First-principles data

We ran r²SCAN+rVV10 on one Nb atom on a free-standing pristine SnS2 monolayer with the octahedral 1T structure (at the top of the penetration barrier) (remark: the spin state depends on the k-mesh) and found that its Hirshfeld moment of Nb is 0.07 μB and its net spin moment is 1 μB.